α-quartz SiO₂(0001) (9.7 geminal silanols nm⁻²), band of the O-H stretch of hydrogen-bonded OH bonded to Si (the lower in wavenumber of 2 such; 4 modes per cell) at the reacting site before the step O-H* + HfCl4 → O-HfCl3* + HCl, 1.4 nm² cell / rev-vdW-DF2 / ⟨d⟩ of the stretching bonds 0.993 Å